Calculated properties

Within r2SCAN+U, K2Ti3F12 (I4mm) is found to have a ΔEf of -3.52 eV/atom.
Pd2As2Se3 (Pmn21, orthorhombic) was studied in r²SCAN, where its average volume per atom equals 25.5 Å^3/atom.